{"formula": "dissociation of adsorbed CCN into adsorbed C2 and N on Ir(211)", "xc": "r2SCAN+rVV10//rev-vdW-DF2", "remark": "not checked against measurements", "reaction energy relative to isolated adsorbed species, without coadsorbate interactions [eV]": -0.93}